Computed values

vdW-DF2 gives HfI4 on bare beta-Mo2N(001) (molecular adsorption, coverage 0.69 nm⁻²) (remark: the surface is metastable, as it has a lower form) a shortest bond from adsorbate Hf to surface Mo of 2.98 Å.
rev-vdW-DF2 predicts that Hf(OtBu)4 adsorbed on bare Mo(110) (molecular adsorption, coverage 0.65 nm⁻²) has a shortest bond from adsorbate Hf to surface Mo of 2.79 Å.